[r2SCAN+rVV10] GdScH2Cl4 (P-6m2, no. 187): number of electrons in occupied 5d states per Gd atom = 1.9, number of electrons in occupied 4f states per Gd atom = 7.1, occupied Gd 4f band centre relative to the VBM = -3.37 eV, number of electrons in occupied 3d states per Sc atom = 1.6, number of electrons in occupied 1s states per H atom = 1.2, occupied H 1s band centre relative to the VBM = -2.40 eV
[r2SCAN meta-GGA] Fr2KAl3F12 (R-3m): nearest-neighbour bond length d(Al–F) = 1.76 Å, nearest-neighbour bond length d(K–F) = 2.59 Å, nearest-neighbour bond length d(Fr–F) = 3.07 Å
[r2SCAN meta-GGA] intermetallic Ca3Au2Al9 (Immm, no. 71): volume-normalised absorption cross-section of a small spherical particle in water over 400–700 nm = 12 μm²/μm³, volume-normalised absorption cross-section of a small spherical particle in water over 700–1350 nm = 4.8 μm²/μm³
[r2SCAN+rVV10 shifted to the HSE06 gap] Zn(HSeO3)2·2H2O (P2_1/c, no. 14): threshold energy for direct absorption of 1 per micrometer = 5.99 eV, calculated E_onset − E_g = 0.09 eV, threshold energy for direct absorption of 10 per micrometer = 6.23 eV, coefficient of direct absorption for 589 nm light = 0.00 per μm, photovoltaic efficiency limit of a 0.5 μm film from direct optical transitions = 0.0 %
[r2SCAN+rVV10] C12H12N2O2S (P-1, no. 2): single-crystal elastic constant C11 = 17.7 GPa, single-crystal elastic constant C12 = 4.5 GPa, single-crystal elastic constant C13 = 8.9 GPa, single-crystal elastic constant C22 = 31.0 GPa, single-crystal elastic constant C23 = 7.2 GPa, single-crystal elastic constant C33 = 34.2 GPa
[r2SCAN meta-GGA] scandium zirconium arsenide ScZrAs2 (R-3m, no. 166): bulk resistivity times mean free path along the axis where the product is largest = 15.7 ×10⁻¹⁶ Ω m²
[r2SCAN+rVV10] C10H22N2O4Zn (C2/c, no. 15): b-axis hole effective mass = 9.9 m₀, hole effective mass m_h* at 2° from [100] = 16 m₀
[r2SCAN meta-GGA] dysprosium titanium silicide DyTiSi (P4/nmm, no. 129) (remark: 4f moments left out): relative change in magnetic moment per unit volumetric strain, (dM/M)/(dV/V) = 0.46, bulk modulus −V(∂P/∂V) = 94.9 GPa
[r2SCAN shifted to the HSE06 gap] La(SH)S (P2_1/m, no. 11): long-wavelength refractive index = 2.23, ε_∞ = 4.99, index of refraction at 589 nm = 2.34, long-wavelength birefringence = 0.099, 589 nm birefringence = 0.122, Abbe number = 16
[r2SCAN meta-GGA] Sr2Cu4GeSb3 (P-4m2, no. 115): cell volume per atom = 21 Å3/atom
[r2SCAN+rVV10] CsRbGeSe2S (C2/m): effective mass of electrons = 1.20 m₀
[r2SCAN meta-GGA] Ba3Er2O5F2 (I4/mmm, no. 139): nearest-neighbour bond length d(Er–O) = 2.12 Å, nearest-neighbour bond length d(Er–F) = 2.44 Å, nearest-neighbour bond length d(Ba–F) = 2.68 Å, nearest-neighbour bond length d(Ba–O) = 2.68 Å
[r2SCAN meta-GGA] LaYRhPd (Amm2): unscreened intraband plasma energy = 3.96 eV, smallest eigenvalue of the unscreened plasma frequency tensor = 3.33 eV, lowest plasmon frequency = 10.74 eV, solar absorptance of an opaque sample = 45 %, fraction of daylight transmitted by a 10-nm-thick film = 24 %, width of the hyperbolic frequency range = 0.00 eV
[r2SCAN+rVV10] lanthanum gold telluride LaAuTe (P4/nmm, no. 129): R at λ = 450 nm = 39 %, R at λ = 550 nm = 47 %, R at λ = 633 nm = 45 %, R at λ = 650 nm = 46 %
[r2SCAN+rVV10 shifted to the HSE06 gap] C7H13ClOPdS (P-1, no. 2): threshold energy for direct absorption of 1 per micrometer = 3.46 eV, calculated E_onset − E_g = 0.10 eV, threshold energy for direct absorption of 10 per micrometer = 3.58 eV, coefficient of direct absorption for 589 nm light = 0.00 per μm, photovoltaic efficiency limit of a 0.5 μm film from direct optical transitions = 1.5 %
[r2SCAN meta-GGA] scandium iron germanide ScFeGe (P4/nmm, no. 129): PDOS(E_F) of scandium 3d orbitals per eV per atom of Sc = 0.82, PDOS(E_F) of iron 3d orbitals per eV per atom of Fe = 0.56, PDOS(E_F) of germanium 4s orbitals per eV per atom of Ge = 0.004, PDOS(E_F) of germanium 4p orbitals per eV per atom of Ge = 0.11
[HSE06 hybrid DFT] K2Li2NpTe4 (C2/m): calculated direct gap E_g^dir = 1.51 eV
[r2SCAN+U] barium calcium vanadium fluoride BaCa2VF8 (P2/m, no. 10): K/G = 2.56, v_l = 5.09 km/s, transverse wave speed c_T = 2.58 km/s, average sound speed v_avg = 2.89 km/s, T_Debye = 352 K, lower limit of lattice thermal conductivity = 0.96 W/(m·K)
[r2SCAN+rVV10] KHBr (C2/m): ΔE_f = -1.3 eV per atom
[r2SCAN+rVV10 shifted to the HSE06 gap] NaCu2ZrCl8 (P-1): long-wavelength refractive index = 2.12, ε_∞ = 4.50, index of refraction at 589 nm = 1.88, long-wavelength birefringence = 0.475, 589 nm birefringence = 0.306, threshold energy for direct absorption of 1 per micrometer = 1.01 eV
[r2SCAN+rVV10] rubidium barium cadmium selenide Rb2BaCd2Se4 (C2/m, no. 12): absolute value of the nuclear quadrupole coupling constant of barium = 64.7 MHz, highest zero-field quadrupole resonance frequency of the Ba nuclei = 32.4 MHz, electric field gradient V_zz at Cd = -6.85 ×10²¹ V/m², electric field gradient asymmetry η at the cadmium nucleus = 0.31
[r2SCAN meta-GGA] TlAtO3 (R3m, no. 160): m_e* in the ab plane = 0.40 m₀, electron effective mass along [001] = 0.37 m₀
[r2SCAN meta-GGA] vanadium gallium carbide V4Ga2C (Fd-3m, no. 227): ΔE_f = -0.4 eV per atom
[r2SCAN meta-GGA] intermetallic Zr2TaAg (Pmmm, no. 47): R at λ = 450 nm = 52 %, R at λ = 550 nm = 62 %, R at λ = 633 nm = 60 %, R at λ = 650 nm = 60 %
[r2SCAN meta-GGA] BiMgO2F (P21/m): single-crystal elastic constant C46 = 0.5 GPa
[r2SCAN+rVV10] C7H7AgO3S (P21/c): number of electrons in occupied 4d states per Ag atom = 9.9, occupied Ag 4d band centre relative to the VBM = -1.34 eV, number of electrons in occupied 1s states per H atom = 0.7, occupied H 1s band centre relative to the VBM = -5.66 eV, number of electrons in occupied 2p states per C atom = 2.9, occupied C 2p band centre relative to the VBM = -4.85 eV
[r2SCAN meta-GGA] titanium zinc carbide Ti2ZnC (R-3m, no. 166): real part of the relative permittivity at 633 nm = 2.4, Im(ε) at 633 nm = 15
[r2SCAN+rVV10] lithium scandium neptunium telluride Li4Sc3NpTe8 (R-3m, no. 166): avg. Bader charge (Li) = 0.90 e, avg. Bader charge (Sc) = 1.71 e, avg. Bader charge (Np) = 1.63 e, avg. Bader charge (Te) = -1.30 e
[r2SCAN+rVV10] tungsten difluoride dioxide (WO2F2) (Pmc2_1, no. 26) (remark: elastically unstable): density = 4.39 g/cc
[r2SCAN meta-GGA] La2Pd8As (Amm2): number of electrons in occupied 4s states per As atom = 1.5, DOS-weighted average of E − E_F over occupied As 4s states = -12.22 eV, number of electrons in occupied 4p states per As atom = 3.5, DOS-weighted average of E − E_F over occupied As 4p states = -4.37 eV
[r2SCAN meta-GGA] intermetallic Sc4MgPtCu2 (R-3m, no. 166): D(E_F) with spin-orbit interaction = 0.67 per eV per atom, spin-orbit-corrected cohesive energy E_coh = 4.31 eV per atom
[r2SCAN meta-GGA] hafnium zirconium nitride Hf4Zr3N8 (C2/m, no. 12): nearest-neighbour bond length d(Hf–N) = 2.17 Å, nearest-neighbour bond length d(Zr–N) = 2.26 Å